First-principles data

HfZrN2 [I41/amd]
functional: HSE06
V/N: 11.7 Å^3/atom

tetragonal LuHfZr2N [P4/mmm, No. 123]
functional: PET-MAD-S 1.6 (machine-learned potential)
V/N: 19.3 Å^3/atom

tetragonal SiS2 [I-42d, No. 122], biaxial ε∥ = -1.6%, (110) plane
functional: PBEsol
minimum optical phonon frequency ω_min at the Γ point (imaginary modes negative): 114.8 cm-1
lattice thermal conductivity at 300 K, averaged over x, y and z: 10.51 W/m·K
phonon thermal conductivity perpendicular to the c-axis at 300 K: 9.634 W/m·K
lattice thermal conductivity in the c direction at 300 K: 12.27 W/m·K
lattice thermal conductivity (κxx + κyy + κzz)/3 at 300 K with one isotope per element: 10.68 W/m·K

1T-NbTe2, uniaxially strained by +0.75% along [11-20]
functional: rVV10
average DOS within approximately ±0.2 eV of the Fermi level: 0.724 states/eV per atom
average Fermi velocity: 4.046 10⁵ m/s
energy difference ΔE with respect to the unstrained lattice: 0.385 meV/atom
uniaxial stress σ (positive in tension): 0.589 GPa

TaPt [P4/nmm]
functional: LAK
formation energy per atom: -0.73 eV per atom

rhombohedral SnHg4Se2Te3 [R3m, No. 160]
functional: TASK
average DOS within approximately ±0.2 eV of the Fermi level: 0.252 states/eV per atom

TaIrSi [F-43m], -2.25% biaxial strain in the (001) plane
functional: TPSS
energy difference ΔE with respect to the unstrained lattice: 14.76 meV/atom
mean biaxial stress (tension positive): -6.085 GPa

TiSnPtS6 [R3], at 6 GPa
functional: HSE06+D3(BJ)
V/N: 17.6 Å^3/atom

orthorhombic TiCuGaAl [Pmmm, No. 47], in the unit cell of HfCuGaAl
functional: LDA
average DOS within approximately ±0.2 eV of the Fermi level: 0.466 states/eV per atom
average Fermi velocity: 4.508 10⁵ m/s

LiSrCuF6 [P312], +0.75% uniaxial strain along [1-100]
functional: HSE06
net magnetization: 0.22 μB per atom

rhombohedral RbAu3Ge [R3m, No. 160]
functional: HSE06
length of lattice vector a: 6.956 Å
c-axis lattice parameter: 8.945 Å
calculated density: 9.956 g cm⁻³
mean nearest-neighbor separation: 2.707 Å
average distance between Ge and its 6 nearest neighbours: 2.592 Å

monoclinic ordered Sn0.5Si0.5 [Cm, No. 8]
functional: r2SCAN
Γ-point frequency of the computational cell's topmost phonon branch: 467.1 cm-1